formula  system  functional  remark  mean phonon-defect scattering rate (1.5 THz) [ns⁻¹]  mean phonon-defect scattering rate (2 THz) [ns⁻¹]  mean phonon-defect scattering rate (3 THz) [ns⁻¹]  mean phonon-defect scattering rate (4 THz) [ns⁻¹]  mean phonon-defect scattering rate (6 THz) [ns⁻¹]  mean phonon-defect scattering rate (8 THz) [ns⁻¹]
baddeleyite-type HfO2  As substitutional on Hf, charge +1, no free-carrier scattering, 1e20 defects/cm³  r²SCAN + T-matrix and Boltzmann transport  this method missed its lab check on dopants that give free carriers; the defect's scattering is probably a little low; the host's anharmonic force constants fit less well than usual  2.3  9.0  59  72  85  150